Computed values

When Ga6InP7 (space group R3m, #160) (+2% biaxial strain in the (0001) plane, other dimensions held) is calculated with r2SCAN, the lowest optical phonon at the zone centre (negative if imaginary) is 42.42 cm⁻¹.

We ran r2SCAN on AgGa2Ge (space group P4/mmm, #123) (on the lattice of MgGa2Ge) (remark: doubtful: it relaxed to a cell whose proportions differ from the given one's by over 8%) and found that its resistivity times mean free path, ρλ (in the basal plane) is 8.072 10⁻¹⁶ Ω m² and its resistivity times mean free path, ρλ (along c) is 7.232 10⁻¹⁶ Ω m².